Simulation summary

RPBE gives the Σ7 (321)[-111] symmetric tilt grain boundary in fcc Al (remark: the same calculation in r2SCAN missed its lab check) an interfacial energy of the grain boundary of 0.476 J/m2.